tungsten disulfide (WS2), PKA on the S sublattice, 2H stacking, CN = 3 (W), N = 150 atoms, T = 0 K, lattice from r2SCAN+rVV10, recoil tilted ~3° from [10-10], 65° from the vector to a bonded atom, impact parameter b = 1.4 Å for the W 3.7 Å downrange, E_PKA = 24.8 eV, single run by r2SCAN molecular dynamics (remark: may be off, as a trajectory didn't conserve energy well) → potential energy over the perfect crystal's (at 39.51 fs) 13.30 eV, potential energy over the perfect crystal's (at 59.72 fs) 17.10 eV, potential energy over the perfect crystal's (at 88.88 fs) 19.56 eV, potential energy over the perfect crystal's (at 132.43 fs) 16.42 eV, potential energy over the perfect crystal's (at 197.79 fs) 17.12 eV, potential energy over the perfect crystal's (at 295.59 fs) 13.88 eV